Simulation summary

ωB97M-V/SMD//B3LYP-D4 gives the second transition state in the aqueous cleavage of the In-O bond of In(OH)2(H2O)-OZn(OH)(H2O)2 (a cluster model of an oxide of In, Ga, Zn or Sn, such as IGZO or ITO) by oxalic acid (3 further explicit waters, etchant at 1 mol/L, a path on which the metal first binds the new group; at this point: In-O forms) a Wiberg bond index (WBI) for the In-O bond to the departing group of 0.46 and a Wiberg bond order (WBO) of the forming indium–oxygen bond of 0.08.
ωB97M-V/SMD//B3LYP-D4 predicts that the second transition state in the aqueous cleavage of the In-O bond of In(OH)2(H2O)-OSn(OH)3 (a cluster model of an oxide of In, Ga, Zn or Sn, such as IGZO or ITO) by HF with H3O⁺ (3 further explicit waters, etchant at 1 mol/L, its parts already together, a path on which the metal first binds the new group; at this point: In-O breaks) has a Wiberg bond index (WBI) for the In-O bond to the departing group of 0.11.